First-principles data

When SrSi6N8 (Pmn21) is calculated with DFT-r2SCAN, the E_form is -1.18 eV/atom.

We ran r2SCAN+U+rVV10 on Cu3(BO3)2 (P-1) and found that its E_form is -1.57 eV/atom.

When cubic TiW3 (Fm-3m) is calculated with DFT-r2SCAN, the E_form is -0.04 eV/atom.

We ran r2SCAN+rVV10 on triclinic SiO2 (P-1) and found that its E_form is -3.01 eV/atom. In experiments on SiO2 (α), the formation enthalpy is -910.7 kJ/mol (single crystal, 298.15 K, calorimetry).

When tetragonal SrNbCN (P4/nmm) is calculated with DFT-r2SCAN, the E_form is -0.85 eV/atom.

When TiNiSi-type LaPtSn is calculated with DFT-r2SCAN, the E_form is -1.15 eV/atom.

We ran DFT-r2SCAN on CoNi3Ge4 (Pm) and found that its E_form is -0.22 eV/atom.

We ran r2SCAN+rVV10 on tetragonal CuAlTa4Te4 (P422) and found that its E_form is -0.33 eV/atom.

When cubic ScZr3N3 (Pm-3m) is calculated with DFT-r2SCAN, the E_form is -1.69 eV/atom.

When cubic ThFe4P12 (Im-3) is calculated with DFT-r2SCAN, the E_form is -0.60 eV/atom.

We ran DFT-HSE06 on orthorhombic AcInN2 (Pnma) and found that its E_form is -0.54 eV/atom.

We ran DFT-r2SCAN on tetragonal Pd2ZnAl2 (P4/mbm) and found that its E_form is -0.66 eV/atom.

We ran DFT-r2SCAN on hexagonal LaRh6GeAs3 (P-6m2) and found that its E_form is -0.79 eV/atom.

We ran r2SCAN+rVV10 on AgAuSc2O4 (Pbcm) and found that its E_form is -2.51 eV/atom.

We ran r2SCAN+rVV10 on tetragonal Tl2VO4(AsO4) (I-4m2) and found that its E_form is -1.46 eV/atom.

When CsRh4Pd4Zn2As4 (P4/mmm) is calculated with optB86b-vdW, the E_form is -0.49 eV/atom.

We ran DFT-r2SCAN on tetragonal CsGdNi4Si4 (P4/mmm) and found that its E_form is -0.47 eV/atom.

When tetragonal VRuBe2 (I4/mmm) is calculated with DFT-r2SCAN, the E_form is -0.20 eV/atom.

We ran DFT-r2SCAN on tetragonal SrCaAlTaO6 (I-4) and found that its E_form is -3.35 eV/atom.

When trigonal MoB2S4 (P3m1) is calculated with r2SCAN+rVV10, the E_form is -0.69 eV/atom.

We ran DFT-r2SCAN on ZnH2 (I-42d) and found that its E_form is 0.07 eV/atom.

When rhombohedral Ag3CrGe12Te16 (R3m) is calculated with DFT-r2SCAN, the E_form is -0.06 eV/atom.

When rhombohedral Ni3SeS (R3) is calculated with DFT-PBEsol, the E_form is -0.38 eV/atom.

When trigonal WSbAsSe2 (P312) is calculated with optB88-vdW, the E_form is -0.29 eV/atom.